Simulation summary

Crystal & Space group & System & measured & Method & Remark & Result \\
\hline
Ca$_4$Nb$_2$O$_9$ & P6$_3$/m, hexagonal & - & - & SevenNet-l3i5+D3(BJ) (machine-learned potential) & - & lowest optical phonon at the zone centre (negative if imaginary) -69.46 cm⁻¹ \\
Rb$_2$PdSe$_2$ & Immm, orthorhombic & lattice fixed to that of Cs$_2$PdSe$_2$ & - & evGW0@r2SCAN & - & computed band gap 2.48 eV \\
MgSc$_4$Zr & P4/mmm, tetragonal & - & - & MACE-MPA-0 (machine-learned potential) & - & volume 24.0 Å³ per atom \\
YScPdCu & F$\bar{4}$3m, cubic & - & - & GGA-PBEsol & - & energy of formation -0.53 eV per atom \\
PGaSO6 & P312 & - & - & r2SCAN0 & - & computed band gap 2.82 eV \\
YScO4 & Cm & +2% biaxial strain in the (010) plane, other dimensions held & - & r2SCANh & - & computed band gap 4.95 eV \\
ordered Cs$_{0.5}$K$_{0.5}$BeBr$_3$ & Cm, monoclinic & ε$_{biax}$ = -0.75% in the (100) plane & - & r²SCAN & without LO-TO splitting & top optical phonon 544 cm⁻¹ \\
CsTlTeSe4 & Cm & - & - & HSE & - & computed band gap 1.52 eV \\
RbAgGaF$_5$ & Pmmm, orthorhombic & - & - & GGA-PBEsol & - & volume 16.5 Å³ per atom \\
RuIr$_2$Zn$_6$Pd$_3$ & Cmmm, orthorhombic & - & - & HSE & - & density of states within about 0.4 eV of the Fermi level 0.377 states/eV per atom \\
Ru2IrNi2Al5 & P4mm & -3% uniaxial strain along [100] & - & PET-OMat-S (machine-learned potential) & - & energy relative to the unstrained cell 8.032 meV/atom; uniaxial stress, positive in tension -6.753 GPa \\
Au$_2$CdGeSe$_2$Te$_2$ & C2, monoclinic & - & - & optB86b-vdW & doubtful: it includes the strain energy of another functional's geometry & energy of formation -0.09 eV per atom \\
rock-salt ZrC & Fm$\bar{3}$m, cubic & ε$_{biax}$ = +3% in the (110) plane, all other strains zero & unstrained ZrC (Fm-3m): zone-centre TO phonon = 13 THz (zone-centre optical mode, TO and LO not distinguished) & PET-OMAD-S (machine-learned potential) & without LO-TO splitting & top optical phonon 369 cm⁻¹ \\
TiPtHg & P4/nmm, tetragonal & sheared by +3.6% between the [100] and [001] axes & - & LDA (VWN) & - & density of states within about 0.2 eV of the Fermi level 0.915 states/eV per atom \\
MnCoPtNi & Pmmm, orthorhombic & ε$_{biax}$ = +1.5% in the (001) plane & - & r²SCAN & - & lowest optical phonon at the zone centre (negative if imaginary) 149.5 cm⁻¹ \\
VMnIn & I4mm, tetragonal & - & - & r²SCAN & - & density 8.357 g/cm³; mean distance to the nearest neighbour 2.539 Å; lattice constant a 3.041 Å; lattice constant c 9.487 Å; mean distance from the In site to its 14 nearest neighbours 2.897 Å \\